Computed values

Ca4Ag3Ge (R-3m), -0.8% uniaxial strain along [11-20]
functional: DFT-PBEsol
density of states N(E) averaged over approximately E<sub>F</sub> ± 0.2 eV: 0.424 states/eV per atom
energy difference ΔE with respect to the unstrained lattice: 0.339 meV/atom
uniaxial tensile stress (negative in compression): -0.547 GPa

monoclinic GaIn<sub>3</sub>P<sub>2</sub>Sb<sub>2</sub> (Pm)
functional: DFT-r2SCAN
computed band gap E<sub>g</sub>: 0.00 eV

Hg3ZnSe4 (Amm2), +1.5% biaxial strain in the (100) plane
functional: SOGGA
volume: 27.3 Å^3/atom

orthorhombic Ga<sub>2</sub>MnSbO<sub>8</sub> (Cmmm)
functional: PBEsol+DMFT
largest long-lived d-shell local moment in the paramagnetic state: 2.287 μ_B
max. instantaneous d moment: 2.690 μ_B
mass enhancement factor: 1.845